Within SevenNet-l3i5 (machine-learned potential), GaSbO4 in P3121 is found to have a V/N of 16.4 A^3/atom. Within DFT (PBEsol), Mo3Ru6Ni in P3m1 is found to have a V/N of 13.7 A^3/atom.